First-principles data

The reaction ZrCp(NMe2)3 → Zr(C5H5)(NMe2)2* + NMe2* (dissociative adsorption) on Si(100) p(2×2) with buckled dimers and no adsorbates (simulation cell of area 1.18 nm²) was studied in r²SCAN+rVV10 (remark: not checked against measurements), where its adsorption energy before reaction (negative if bound) equals -3.67 eV, its reaction energy (from the separated reactants to the product) equals -4.00 eV and its reaction energy (from the separated reactants to the product, at the best site found) equals -5.11 eV.
The reaction Ge-O-H* + Zr(NMe2)4 → Ge-O-Zr(NMe2)3* + HNMe2 (next cycle's ligand exchange; following O-H* + GeCl4 → O-GeCl3* + HCl and then O-GeCl3* + H2O → O-GeCl2(OH)* + HCl and then O-GeCl2(OH)* + H2O → O-GeCl(OH)2* + HCl and then O-GeCl(OH)2* + H2O → O-Ge(OH)3* + HCl; the grafted Ge is bonded to one O of the surface) on α-cristobalite SiO2(101) with 4.9 single silanols per nm² (1.63 nm² cell) was studied in r²SCAN+rVV10 (remark: not checked against measurements), where its adsorption energy before reaction (negative if bound) equals -1.65 eV, its reaction energy (from the separated reactants to the separated products) equals -1.39 eV, its reaction energy (from the separated reactants to the separated products, at the best site found) equals -1.58 eV, its reaction energy (from the separated reactants to the adsorbed products, before desorption) equals -2.02 eV and its desorption energy of the gaseous product equals 0.62 eV.
Within RPBE//r²SCAN+rVV10, the reaction AsH3(g) + Cl* → AsH2* + HCl(g) (exchange with a surface group; the two bonds swap partners) at a surface Ge atom on Cl-terminated Ge(110) (surface supercell of 1.36 nm²) (remark: not checked against measurements; includes the strain of a crowded layer) is found to have an adsorption energy before reaction (negative if bound) of 0.06 eV, a reaction energy (from the separated reactants to the separated products) of -0.01 eV, a reaction energy (from the separated reactants to the adsorbed products, before desorption) of 0.01 eV and a desorption energy of the gaseous product of -0.03 eV.
The ligand transfer O* + Hacnac → O-H* + acnac* (acnac = 4-iminopent-2-en-2-olate), which hands acnac to a top Al atom (originally bonded to 3 O) on bare a-Al₂O₃ (cell area 1.11 nm²) was studied in RPBE//r²SCAN+rVV10 (remark: not checked against measurements; one patch of a glass that a learned potential made), where its adsorption energy before reaction (negative if bound) equals -0.80 eV, its reaction energy (from the separated reactants to the product) equals -1.32 eV and its reaction energy (from the separated reactants to the product, in the surface's lowest form found) equals -0.90 eV.
Within HSE06-D3(BJ)//r²SCAN+rVV10, the etch step (*N)(*O)2Si(NH2) + HCl(g) → (*N)(*O)2SiCl + NH3(g) (HCl replacing NH2) on amorphous Si₂N₂O with NH₂, OH and NH surface densities of 1.7, 3.4 and 3.4 nm⁻², respectively (Si site with initial bond lengths Si-O 1.63, 1.64 Å and Si-N 1.71, 1.72 Å, breaking the 1.71 Å bond, 1.18 nm² cell) (remark: not checked against measurements; a proton is already shared or passed in the adsorbed state; one patch of a glass that a learned potential made; one site of one small amorphous model; the surface is metastable, as it has a lower form) is found to have an adsorption energy before reaction (negative if bound) of -0.82 eV.
Within rev-vdW-DF2//r²SCAN+rVV10, the reaction AlCl3(g) → AlCl2* + Cl* (dissociative adsorption; AlCl2 goes to the In atom and Cl to the N atom) at two bonded surface atoms (bare In and bare N) on clean InN(11-20) (1.40 nm² cell) (remark: not checked against measurements) is found to have an adsorption energy before reaction (negative if bound) of -3.40 eV and a reaction energy (from the separated reactants to the product) of -0.80 eV.
The reaction N-H* + BMe3 → N-BMe2* + CH4 (first ligand exchange) on β-Si3N4(0001) with 6.0 NH2 and 6.0 NH per nm² (1.50 nm² cell) was studied in r²SCAN+rVV10 (remark: not checked against measurements), where its adsorption energy before reaction (negative if bound) equals -0.85 eV, its reaction energy (from the separated reactants to the separated products) equals -1.40 eV, its reaction energy (from the separated reactants to the adsorbed products, before desorption) equals -1.53 eV and its desorption energy of the gaseous product equals 0.13 eV.
The reaction O-Zr(C5H5)(NMe2)2* + H2O → O-Zr(C5H5)(NMe2)(OH)* + HNMe2 (co-reactant's ligand exchange; following O-H* + ZrCp(NMe2)3 → O-Zr(C5H5)(NMe2)2* + HNMe2; the grafted Zr is bonded to two O and one OH of the surface) on hydroxylated m-ZrO₂(001) surface with 7.5 nm⁻² of bridging OH (simulation cell of area 1.07 nm²) was studied in rev-vdW-DF2//r²SCAN+rVV10 (remark: not checked against measurements), where its adsorption energy before reaction (negative if bound) equals -0.82 eV, its reaction energy (from the separated reactants to the separated products) equals -0.47 eV, its reaction energy (from the separated reactants to the separated products, at the best site found) equals -1.22 eV, its reaction energy (from the separated reactants to the adsorbed products, before desorption) equals -1.16 eV and its desorption energy of the gaseous product equals 0.69 eV.
The reaction Si2H6(g) → SiH3* + SiH3* (dissociative adsorption; SiH3 goes to the Ga atom and SiH3 to the As atom) at the two atoms of one dimer (bare Ga and bare As) on bare GaAs(001)-c(4×4)α (for the centre dimer of a block in a cell of 1.28 nm²) was studied in HSE06-D3(BJ)//r²SCAN+rVV10 (remark: not checked against measurements), where its adsorption energy before reaction (negative if bound) equals -0.76 eV and its reaction energy (from the separated reactants to the product) equals -1.15 eV.
Within RPBE//r²SCAN+rVV10, the reaction Ga(CH3)3(g) → Ga(CH3)2* + CH3* (dissociative adsorption) at the two atoms of one dimer (bare As and bare As) on bare InAs(001)-β2(2×4) (top dimer, 2.96 nm² surface cell) (remark: not checked against measurements) is found to have an adsorption energy before reaction (negative if bound) of 0.17 eV and a reaction energy (from the separated reactants to the product) of -0.33 eV.
The reaction NH3(g) → NH2* + H* (dissociative adsorption) at the two atoms of one dimer (bare Si and bare Si) on otherwise H-passivated 3C-SiC(001)-2×1 (surface supercell of 1.52 nm²) was studied in r²SCAN+rVV10 (remark: not checked against measurements), where its adsorption energy before reaction (negative if bound) equals -1.79 eV and its reaction energy (from the separated reactants to the product) equals -3.50 eV.
Within rev-vdW-DF2//r²SCAN+rVV10, the etch step *Ti + *OH + HCl(g) → *Ti-Cl + H2O(g) (HCl turning OH into H2O; once the site has reacted with 1 HCl) on bare TiO₂ anatase (001) (cell area 1.28 nm²) (remark: not checked against measurements; the surface is metastable, as it has a lower form) is found to have an adsorption energy before reaction (negative if bound) of -0.27 eV.
The reaction SiH2Cl2 → SiH2Cl* + Cl* (dissociative adsorption) on Cu(110) surface, no adsorbates or surface termination groups (surface supercell of 1.08 nm²) was studied in RPBE//r²SCAN+rVV10 (remark: not checked against measurements), where its adsorption energy before reaction (negative if bound) equals 0.37 eV and its reaction energy (from the separated reactants to the product, at the best site found) equals -0.49 eV.
The reaction O-H* + AlMe3 → O-AlMe2* + CH4 (first ligand exchange) on AlN(10-10), with one OH on each top Al and one H on each top N (0.93 nm² cell) was studied in rev-vdW-DF2//r²SCAN+rVV10 (remark: not checked against measurements), where its adsorption energy before reaction (negative if bound) equals -1.27 eV, its reaction energy (from the separated reactants to the separated products) equals -2.72 eV, its reaction energy (from the separated reactants to the adsorbed products, before desorption) equals -2.84 eV and its desorption energy of the gaseous product equals 0.12 eV.
The reaction O-H* + PCl3 → O-PCl2* + HCl (first ligand exchange) on hydroxylated monoclinic HfO2(-111), with 2.3 terminal OH and 2.3 bridging OH per nm² (1.31 nm² cell) was studied in RPBE//r²SCAN+rVV10 (remark: not checked against measurements), where its adsorption energy before reaction (negative if bound) equals 0.34 eV and its reaction energy (from the separated reactants to the separated products) equals -0.35 eV.
Within rev-vdW-DF2//r²SCAN+rVV10, the reaction Si-H* + Si2Cl6 → Si-Si(SiCl3)Cl2* + HCl (ligand exchange on a hydrogen-ended surface; SiCl3 = trichlorosilyl) on Si₀.₅Ge₀.₅(100)-(2×1) slab whose dimer atoms each carry one H (surface supercell of 1.22 nm²) (remark: not checked against measurements; one random arrangement of the alloy) is found to have an adsorption energy before reaction (negative if bound) of -0.45 eV, a reaction energy (from the separated reactants to the separated products) of 0.29 eV, a reaction energy (from the separated reactants to the separated products, at the best site found) of 0.19 eV, a reaction energy (from the separated reactants to the adsorbed products, before desorption) of 0.28 eV and a desorption energy of the gaseous product of 0.01 eV.
The ligand transfer F* + Hacac → acac* + HF, which hands acac to a top Ga atom (originally bonded to 6 F) on GaF₃(011̄2) surface at a six-coordinate site (cell area 2.01 nm²) was studied in RPBE//r²SCAN+rVV10 (remark: not checked against measurements), where its adsorption energy before reaction (negative if bound) equals -0.81 eV and its reaction energy (from the separated reactants to the separated products) equals -0.17 eV.
The ligand transfer F* + HCl → Cl* + HF, which hands Cl to a top Y atom (originally bonded to 8 F) on (010) YF₃ surface (cell area 1.66 nm²) was studied in ωB97M-V//r²SCAN+rVV10 (remark: not checked against measurements), where its adsorption energy before reaction (negative if bound) equals -0.44 eV, its reaction energy (from the separated reactants to the separated products) equals 0.08 eV, its reaction energy (from the separated reactants to the adsorbed products, before desorption) equals -0.33 eV and its desorption energy of the gaseous product equals 0.41 eV.
The reaction O-H* + SnMe(NMe2)3 → O-Sn(NMe2)3* + CH4 (first ligand exchange) on hydroxylated (110) face of rutile SnO₂ with 4.7 terminal OH and 4.7 bridging OH per nm² (surface supercell of 1.29 nm²) was studied in rev-vdW-DF2//r²SCAN+rVV10 (remark: not checked against measurements; charge probably enters the slab's conduction band, so it's sensitive to the k-mesh and method; sensitive to the slab's thickness), where its adsorption energy before reaction (negative if bound) equals -0.92 eV and its reaction energy (from the separated reactants to the separated products, at the best site found) equals -1.21 eV.
The ligand transfer F* + Al(CH3)2(OCH3) → OCH3* + AlF(CH3)2, which hands OCH3 to a top Li atom (originally bonded to 5 F) on (100) LiF surface (cell area 1.18 nm²) was studied in r²SCAN+rVV10 (remark: not checked against measurements), where its adsorption energy before reaction (negative if bound) equals -1.57 eV, its reaction energy (from the separated reactants to the separated products) equals 0.42 eV, its reaction energy (from the separated reactants to the adsorbed products, before desorption) equals -1.02 eV and its desorption energy of the gaseous product equals 1.44 eV.
Within rev-vdW-DF2//r²SCAN+rVV10, the reaction Si2H6(g) → SiH3* + SiH3* (dissociative adsorption; SiH3 goes to the Al atom and SiH3 to the As atom) at two bonded surface atoms (bare Al and bare As) on clean AlAs(110) surface (simulation cell of area 1.36 nm²) (remark: not checked against measurements) is found to have an adsorption energy before reaction (negative if bound) of -0.72 eV and a reaction energy (from the separated reactants to the product) of -0.93 eV.
The reaction H(g) + NH2* → NH* + H2(g) (abstraction by a radical) at a surface C atom on otherwise H-terminated diamond (110) surface (H* on an C next to the site, 1.07 nm² cell) was studied in rev-vdW-DF2//r²SCAN+rVV10 (remark: not checked against measurements), where its adsorption energy before reaction (negative if bound) equals -0.26 eV, its reaction energy (from the separated reactants to the separated products) equals -0.61 eV, its reaction energy (from the separated reactants to the adsorbed products, before desorption) equals -0.67 eV and its desorption energy of the gaseous product equals 0.07 eV.
Within RPBE//r²SCAN+rVV10, the ligand transfer F* + SnCl4 → Cl* + SnFCl3, which hands Cl to the added Zr atom (originally bonded to 6 F) on β-ZrF₄(100) with one added ZrF₄ unit (cell area 1.54 nm²) (remark: not checked against measurements) is found to have an adsorption energy before reaction (negative if bound) of 1.31 eV, a reaction energy (from the separated reactants to the separated products) of 0.67 eV, a reaction energy (from the separated reactants to the adsorbed products, before desorption) of 0.93 eV and a desorption energy of the gaseous product of -0.25 eV.